Calculated properties

Calculations on the recoil ejection of C from the surface of bare 4H-SiC(11-20) (kick along the outward normal to the C atom, which has 3 C-Si bonds to the surface and is outermost, 1.07 nm² cell at 0 K, one trajectory after a recoil of 10.97 eV) with r²SCAN molecular dynamics yield a vertical rise Δz of C at 55.41 fs of 3.53 Å.